DFT results

optB88-vdW//rev-vdW-DF2 gives CH3C(CH2)N adsorbed on Al-terminated NiAl(100) (remark: the same calculation in rev-vdW-DF2 missed its lab check) a formation energy relative to CH₄(g), NH₃(g) and H₂(g) of 0.94 eV.